Within r2SCAN, the 193Ir Mössbauer spectrum of RhIrP [F4̄3m, cubic] is found to have an Ir isomer shift δ (vs. Ir metal) of -0.84 mm/s and an electric quadrupole splitting at the iridium nucleus of 0.00 mm/s.
Within r2SCAN+rVV10, ZnIn₂SnSb₄ [I4̄2m, tetragonal] is found to have an elastic modulus c11 of 69.0 GPa, an elastic modulus c12 of 37.0 GPa, an elastic modulus c13 of 36.8 GPa, an elastic modulus c33 of 70.0 GPa, an elastic modulus c44 of 32.2 GPa and an elastic modulus c66 of 32.1 GPa.
Within r2SCAN, Ca₃PtIn₃Si₂ [P6̄2m, hexagonal] is found to have an electric field gradient (EFG) V_zz at calcium nuclei of 0.78 ×10²¹ V/m², a Ca quadrupolar asymmetry parameter η_Q of 0.28, a magnitude of e²qQ/h at the Ca site of 0.769 MHz, a highest pure quadrupole resonance frequency of calcium of 0.164 MHz, an electric field gradient (EFG) V_zz at indium nuclei of -8.85 ×10²¹ V/m² and an In quadrupolar asymmetry parameter η_Q of 0.35.
Within r2SCAN+U, CrPO₄·H₂O [C2/c, monoclinic] is found to have an effective mass of electrons of 4.40 m_e.
Within r2SCAN, MnCu₅ [C2/m, monoclinic] is found to have an electric field gradient (EFG) V_zz at manganese nuclei of 1.36 ×10²¹ V/m², a Mn quadrupolar asymmetry parameter η_Q of 0.38, a magnitude of e²qQ/h at the Mn site of 10.9 MHz and a highest pure quadrupole resonance frequency of manganese of 3.18 MHz.
ordered SrIn₀.₂₅Al₀.₇₅ [Pmm2, orthorhombic] was studied in r2SCAN, where its g(E_F) equals 0.75 per eV per atom.
Within r2SCAN+rVV10, AgS2O6F2 [P-1] is found to have a Pugh ratio (K/G) of 2.00, a speed of longitudinal sound waves of 3.19 km/s, a v_t of 1.75 km/s, a mean sound velocity v_m of 1.95 km/s, a Debye temperature T_D of 240 K and a κ_min of 0.64 W/m-K.
BaHgUBr₆ [P3̄1c, trigonal] was studied in r2SCAN+rVV10, where its magnitude of e²qQ/h at the Br site equals 55.4 MHz and its highest pure quadrupole resonance frequency of bromine equals 29.3 MHz.
ScHfC [Pmmn, orthorhombic] was studied in r2SCAN, where its unscreened free-carrier plasma energy ħω_p equals 3.38 eV, its minimum Drude plasma frequency over polarization directions equals 2.39 eV, its lowest bulk plasmon energy equals 14.83 eV, its solar absorptance at zero transmittance equals 52 %, its fraction of daylight transmitted by a 10-nm-thick film equals 41 % and its width of the hyperbolic frequency range equals 0.00 eV.
SrMgZn₂ [Pnma, orthorhombic] was studied in r2SCAN, where its free-carrier plasma frequency equals 3.96 eV, its root-mean-square Fermi velocity equals 4.93 ×10⁵ m/s, its ρ_0λ product equals 17.3 ×10⁻¹⁶ Ω m², its minimum plasma energy ħω_p equals 3.21 eV, its Drude plasma energy (maximum over directions) equals 5.08 eV and its electrical resistivity times electron mean free path (ρ·λ) for transport along the best axis equals 11.7 ×10⁻¹⁶ Ω m².
SrNiCuSi₂ [I4̄m2, tetragonal] was studied in r2SCAN, where its R(450 nm) equals 40 %, its R(550 nm) equals 34 %, its R(633 nm) equals 39 % and its R(650 nm) equals 41 %.
C2H7N4NaO2 [Pnma] was studied in r2SCAN+rVV10 shifted to the HSE06 gap, where its long-wavelength refractive index equals 1.62, its electronic contribution to the dielectric constant equals 2.61, its optical constant n at 589 nm equals 1.63, its long-wavelength birefringence equals 0.193, its optical anisotropy Δn (589 nm) equals 0.207 and its reciprocal dispersive power equals 48.